DFT-r2SCAN predicts that Na2Cu2PuSe4 (space group C2/m) has a field gradient Vzz (Na) of 0.32 ×10²¹ V/m², a field gradient's asymmetry (Na) of 0.64, a quadrupole coupling size (Na) of 0.815 MHz, a highest NQR line (Na) of 0.434 MHz, a field gradient Vzz (Cu) of 1.14 ×10²¹ V/m² and a field gradient's asymmetry (Cu) of 0.67.